Computed values

At the r2SCAN level, SrLa8Ir4 (space group #12) shows an atomic volume of 35.8 Å³ per atom.
According to r²SCAN+rVV10, MgAl2GeN4 (space group #31) has an atomic volume of 11.0 Å³ per atom.
At the r²SCAN+U, with HSE06's ε∞ level, K2V3O8 (space group P4bm) shows an εs of 8.8.
According to PBEsol, the (210) surface of HgTe (space group F-43m) has a surface energy σ of 0.27 J/m2.
At the HSE06 level, Sr4TiN4 (space group #2) shows a computed minimum direct band gap of 2.14 eV, a computed band gap with SOC of 1.96 eV, a density of 4.59 g/cm^3 and an energy relative to the most stable decomposition products of -6 meV/atom.
According to r2SCAN, ordered Hf0.5Zr0.5Fe2 (space group #216) has a magnetic moment per atom of 1.21 Bohr magnetons per atom.
According to r²SCAN+U, CaSc2O4 (space group #227) has a formation enthalpy of -3.75 eV/atom.
At the r²SCAN+rVV10 level, the (11-20) surface plane of GeSb2Se4 (space group #160) shows a surface energy σ of 0.47 J/m2.
According to r²SCAN+rVV10, the (301) surface of Pt4Au5 (space group I4/mmm) has a surface energy σ of 1.59 J/m2.
According to r²SCAN with the gap of VASP's G0W0@r²SCAN, with independent particles, Ni2TiO4 (space group #227) (gap: G0W0, wavelength: 248, period: 100, width: 30, height: 150) has a film refractive index at 248 nm of 2.69 and an imaginary part of the film's refractive index at 248 nm of 0.57.
At the r2SCAN level, the (1 0 -2) surface plane of double perovskite La2CoIrO6 shows a surface energy σ of 1.38 J/m2.
At the HSE06 level, chalcopyrite LiAlTe2 shows a computed bandgap of 3.09 eV.
At the r²SCAN with the coupling to phonons level, HfZr5Zn4 (space group #123) shows a γ (r2SCAN) of 22.66 mJ/(mol K²).
At the strained cells' stresses (r²SCAN) level, Al2SiSe (space group #122) shows a longitudinal elastic modulus (AMSET input) of 114 GPa.
According to r2SCAN, Sr3CaMn2FeO10 (space group #107) (remark: the magnetic order is undecided) has a site magnetic moment (max.) of 2.99 μB, a Js of 0.14 T, an absolute value of the spin polarization at EF of 2 % and an energy of the lowest non-ferromagnetic order relative to the ferromagnetic state of -4 meV per magnetic atom.
According to r²SCAN+rVV10, the (11-20) surface plane of Mg2Ni2Sn (space group #164) (spin polarisation off) has a surface energy σ of 1.35 J/m2.
At the phonons at Γ and the response to a field (r²SCAN) level, CaAl2Sb2O7 (space group R-3) (temperature: 900, bands: hse06, carriers: electrons, doping: 19) shows a static dielectric constant εs (AMSET input) of 8.2 and a polar phonon effective energy ħω_eff of 53 meV.
At the r2SCAN level, K3Ca2Cl7 (space group Cmc21) shows a magnetic moment per atom of 0.00 Bohr magnetons per atom.
According to Boltzmann equation in r²SCAN, SrHf(BO3)2 (space group #148) has a r2SCAN coherence fraction κC/(κP + κC) at room temperature of 4.74 %, a lattice thermal conductivity anisotropy ratio κ_max/κ_min at room temperature (BTE, r2SCAN) of 1.61, a lattice contribution to the thermal conductivity along the least conducting axis at room temperature, calculated by solving the BTE with the r²SCAN functional of 3.55 W m-1 K-1, a mode-averaged phonon linewidth normalized by frequency at room temperature with the r2SCAN meta-GGA of 2.0 % and a Tr(κL)/3 at room temperature from DFT (r2SCAN) and the Boltzmann transport equation of 5.00 W m-1 K-1.
At the phonons alone in PBEsol, at 300 K level, rock-salt TiN (space group Fm-3m) shows an electron mean free path λ (300 K) of 4.5 nm.
At the r2SCAN level, Sc2Zr3N4 (space group #12) (spin-orbit: if heavy) shows an Allen–Dynes logarithmic average frequency of 31.7 meV, a r2SCAN London penetration depth λL in the clean limit, including any SOC correction of 69 nm, a clean-limit coherence length (r2SCAN, with any SOC correction) of 651 nm and a λ⟨ω²⟩ (r2SCAN, with any SOC correction) of 644 meV².
At the HSE06, on the structure from r²SCAN, of the electrons alone, at long wavelengths level, Zn3Ta2O8 (space group #15) shows a HSE06 birefringence of 0.067 and an index of refraction calculated with HSE06 of 1.965.
At the r²SCAN+D4 level, LaBiO2I2 (space group #99) shows a formation enthalpy of -2.08 eV/atom.
At the r²SCAN+rVV10 level, CdBeTe2 (space group #122) shows a G of 24 GPa and an elastic modulus (E) of 63 GPa.